{"compound": "LiCo3Fe3SiGe3", "space_group": "No. 160", "method": "rSCAN", "near-Fermi-level density of states (DOS, window half-width ≈ 0.4 eV) [states/eV per atom]": 0.599, "spin polarisation near the Fermi level [%]": -37.24, "largest single-site spin moment (m_max) [Bohr magnetons]": 2.489}
{"compound": "CoNiSi4", "space_group": "No. 166", "method": "rSCAN", "near-Fermi-level density of states (DOS, window half-width ≈ 0.4 eV) [states/eV per atom]": 0.168}
{"compound": "In3P2As", "space_group": "No. 164", "system": "Si on the P site, 1 out of 8", "method": "DFT-LDA", "near-Fermi-level density of states (DOS, window half-width ≈ 0.4 eV) [states/eV per atom]": 0.474}
{"compound": "Si2GeC", "space_group": "No. 115", "system": "neutral H interstitial, simulation box of 32 atoms", "method": "DFT-LDA", "near-Fermi-level density of states (DOS, window half-width ≈ 0.4 eV) [states/eV per atom]": 0.207}
{"compound": "Y2AlSi2", "space_group": "Immm", "system": "Ga substituting for Si, 16.7% Ga", "method": "DFT (PBE)", "near-Fermi-level density of states (DOS, window half-width ≈ 0.4 eV) [states/eV per atom]": 0.514}
{"compound": "Co4HfZrSi4", "space_group": "No. 65", "method": "DFT-LDA", "near-Fermi-level density of states (DOS, window half-width ≈ 0.4 eV) [states/eV per atom]": 0.550}
{"compound": "ordered FeGe0.5Si0.5", "space_group": "No. 187", "system": "As on the Si site (site 1 of 3), 1 out of 9", "method": "DFT (PBEsol)", "near-Fermi-level density of states (DOS, window half-width ≈ 0.4 eV) [states/eV per atom]": 0.816, "spin polarisation near the Fermi level [%]": -57.75, "net spin magnetisation per cell [Bohr magnetons]": 20.39, "largest single-site spin moment (m_max) [Bohr magnetons]": 1.201}
{"compound": "Bi2Pd", "space_group": "No. 139", "system": "ε_biaxial = -1.2%, strain plane (001)", "method": "vdW-DF-C09", "near-Fermi-level density of states (DOS, window half-width ≈ 0.4 eV) [states/eV per atom]": 0.384}
{"compound": "TaWTe4", "space_group": "P-6m2", "method": "optB88-vdW", "remark": "doubtful: the average over energy may be far from the value at the Fermi level itself, and can even change the other way", "near-Fermi-level density of states (DOS, window half-width ≈ 0.4 eV) [states/eV per atom]": 0.435}
{"compound": "TaSiC2", "space_group": "No. 156", "system": "As on the C site (site 1 of 6), 1 out of 24", "method": "DFT (PBE)", "near-Fermi-level density of states (DOS, window half-width ≈ 0.4 eV) [states/eV per atom]": 0.172}
{"compound": "L12 AgAu3", "space_group": "Pm-3m", "system": "Cu substituting for Ag, 1 in 8", "method": "r2SCAN meta-GGA", "near-Fermi-level density of states (DOS, window half-width ≈ 0.4 eV) [states/eV per atom]": 0.270}
{"compound": "Li3InGa", "space_group": "No. 160", "system": "neutral Li monovacancy (next to 3 Ga, 4 In and 7 Li), simulation box of 35 atoms", "method": "vdW-DF-C09", "near-Fermi-level density of states (DOS, window half-width ≈ 0.4 eV) [states/eV per atom]": 0.217}
{"compound": "Mg5In", "space_group": "No. 189", "system": "Cd on the In site, 1 out of 6", "method": "DFT (PBEsol)", "remark": "doubtful", "near-Fermi-level density of states (DOS, window half-width ≈ 0.4 eV) [states/eV per atom]": 0.365}
{"compound": "NbS", "space_group": "P-3m1", "system": "neutral C interstitial, 36-atom cell", "method": "WC", "near-Fermi-level density of states (DOS, window half-width ≈ 0.4 eV) [states/eV per atom]": 0.582}
{"compound": "ordered Sn0.375Si0.125Ge0.5", "space_group": "No. 156", "system": "Sb on the Ge site (site 4 of 4), 6.25% Sb doping", "method": "DFT (PBE)", "near-Fermi-level density of states (DOS, window half-width ≈ 0.4 eV) [states/eV per atom]": 0.144}
{"compound": "Hf2TiC3", "space_group": "P-3m1", "system": "neutral C interstitial, 24-atom cell", "method": "MS2", "near-Fermi-level density of states (DOS, window half-width ≈ 0.4 eV) [states/eV per atom]": 0.180}
{"compound": "WMoSi4", "space_group": "Cmme", "method": "rSCAN", "near-Fermi-level density of states (DOS, window half-width ≈ 0.4 eV) [states/eV per atom]": 0.095}
{"compound": "CrAsBr", "space_group": "No. 156", "system": "Se on the Br site, 1 out of 9", "method": "rev-vdW-DF2", "near-Fermi-level density of states (DOS, window half-width ≈ 0.4 eV) [states/eV per atom]": 0.566, "spin polarisation near the Fermi level [%]": 59.29, "net spin magnetisation per cell [Bohr magnetons]": 17.38, "largest single-site spin moment (m_max) [Bohr magnetons]": 2.560}
{"compound": "Ga2Al2N2AsP", "space_group": "No. 6", "method": "BLYP", "near-Fermi-level density of states (DOS, window half-width ≈ 0.4 eV) [states/eV per atom]": 0.111}
{"compound": "NbSi3C4", "space_group": "No. 156", "system": "vanadium on the Nb site, 1 out of 4", "method": "MS2", "near-Fermi-level density of states (DOS, window half-width ≈ 0.4 eV) [states/eV per atom]": 0.200, "spin polarisation near the Fermi level [%]": -9.57, "net spin magnetisation per cell [Bohr magnetons]": 1.85, "largest single-site spin moment (m_max) [Bohr magnetons]": 0.628}
{"compound": "ordered EuSe0.75S0.25", "space_group": "No. 221", "method": "DFT (PBEsol)", "remark": "doubtful", "near-Fermi-level density of states (DOS, window half-width ≈ 0.4 eV) [states/eV per atom]": 0.912, "spin polarisation near the Fermi level [%]": 81.13}
{"compound": "Nb2W2SSe7", "space_group": "Pm", "method": "GFN1-xTB (tight binding)", "near-Fermi-level density of states (DOS, window half-width ≈ 0.4 eV) [states/eV per atom]": 0.545}
{"compound": "ReFe3", "space_group": "No. 194", "method": "DFT (PBE)", "near-Fermi-level density of states (DOS, window half-width ≈ 0.4 eV) [states/eV per atom]": 1.054}
{"compound": "NbWS2Se2", "space_group": "No. 156", "system": "neutral Se monovacancy (next to 3 W), simulation box of 24 atoms", "method": "vdW-DF-cx", "near-Fermi-level density of states (DOS, window half-width ≈ 0.4 eV) [states/eV per atom]": 0.451}
{"compound": "Pd", "space_group": "Fm-3m", "method": "r2SCAN+rVV10", "remark": "doubtful", "near-Fermi-level density of states (DOS, window half-width ≈ 0.4 eV) [states/eV per atom]": 1.552}
{"compound": "HfTiN", "space_group": "No. 65", "system": "Pb on the Hf site, 12.5% Pb doping", "method": "LAK", "near-Fermi-level density of states (DOS, window half-width ≈ 0.4 eV) [states/eV per atom]": 0.458}
{"compound": "Zr4WC5", "space_group": "No. 166", "system": "Ta on the Zr site (site 1 of 2), 1 out of 16", "method": "DFT (PBE)", "near-Fermi-level density of states (DOS, window half-width ≈ 0.4 eV) [states/eV per atom]": 0.226}
{"compound": "WMo2C3", "space_group": "P-6m2", "system": "V substituting for W, 1 in 4", "method": "DFT (PBEsol)", "near-Fermi-level density of states (DOS, window half-width ≈ 0.4 eV) [states/eV per atom]": 0.255}
{"compound": "Hf4CN3", "space_group": "No. 221", "system": "neutral H interstitial, simulation box of 32 atoms", "method": "revTPSS", "near-Fermi-level density of states (DOS, window half-width ≈ 0.4 eV) [states/eV per atom]": 0.262}
{"compound": "Pb2Si2Ge3C", "space_group": "Fmm2", "method": "vdW-DF-cx", "near-Fermi-level density of states (DOS, window half-width ≈ 0.4 eV) [states/eV per atom]": 0.314}
{"compound": "Sr2RuFeO6", "space_group": "No. 225", "method": "DFT (PBE)", "remark": "not the ground state; doubtful", "near-Fermi-level density of states (DOS, window half-width ≈ 0.4 eV) [states/eV per atom]": 0.432}
{"compound": "Ti2CN", "space_group": "No. 59", "method": "DFT (PBEsol)", "near-Fermi-level density of states (DOS, window half-width ≈ 0.4 eV) [states/eV per atom]": 0.277}